First-principles data

| Compound | Symmetry | Case | Functional | Remark | Result | experimental value |
|---|---|---|---|---|---|---|
| SnGe3 | P3m1 | -3% uniaxial strain along [11-20] | r2SCAN-L | - | N(E) within ~0.2 eV of EF 0.067 states/eV per atom; elastic strain energy 8.483 meV/atom; uniaxial stress (tension positive) -3.157 GPa | - |
| ordered Cd0.75Hg0.25Te | P-43m, no. 215 | - | GAM | doubtful: the gap is so narrow that the bands may be crossed or inverted | calculated lowest direct bandgap 0.095 eV | Cd0.75Hg0.25Te (alloy, F-43m): optical gap 1.15 eV (film, electrodeposited as x = 0.72, annealed at 300 C with Hg loss, optical absorption) |
| Y2O2BrI | P4mm | +6.75% shear strain between [110] and [001] | MACE-MPA-0+D3(BJ) (machine-learned potential) | doubtful: it relaxed to a cell whose proportions differ from the given one's by over 8% | elastic strain energy 9.604 meV/atom; shear stress 2.213 GPa | - |
| Mg2CdZn2Te5 | R3m | - | PBEsol | - | calculated energy gap 1.16 eV | - |
| HfAu2Cu | P4/mmm, no. 123 | on the lattice of TaAu2Cu | PBEsol | doubtful | ⟨vF⟩ 6.415 10⁵ m/s | - |
| Ir2CoNi | C2/m, no. 12 | - | HSE06 | without LO-TO splitting | top zone-centre optical mode 261 cm^-1 | - |
| SiGe5P8 | Cc | - | WC | - | calculated energy gap 0.53 eV | - |
| Zr3PtAl3Ge2 | P-62m, no. 189 | - | PET-OMat-S (machine-learned potential) | - | softest optical mode frequency at q = 0 (negative if unstable) 75.16 cm^-1 | - |
| Sr3PbSe4 | P4/mmm | - | PBEsol | doubtful | mean clamped-ion dielectric constant 8.123; static refractive index n(0) averaged over directions 2.850 | - |
| zinc-blende Si0.5Ge0.5 | - | +2.25% uniaxial strain along [110], other dimensions held | MS2 | - | elastic strain energy 5.956 meV/atom; uniaxial stress (tension positive) 3.854 GPa | - |
| ZrTi2NbN4 | P4/mmm, no. 123 | - | HSE06 | - | calculated energy gap 0.00 eV | - |
| NaLiK2S2 | C2 | - | MS-PBEl | - | atomic volume 27.8 Å³ per atom | - |